First-principles data

Within LDA (VWN), CoFe3Ni in No. 63 is found to have a DOS near E_F (about ±0.4 eV) of 1.247 states/eV per atom, a spin polarisation in the vicinity of the Fermi level of -29.10 % and a largest atomic spin magnetic moment of 2.450 μB.